Calculated properties

Y2IrIn (No. 123), neutral yttrium-on-iridium antisite defect, 32-atom cell / DFT (r2SCAN) / D(E) averaged from about 0.4 eV below to about 0.4 eV above EF: 0.575 states/eV per atom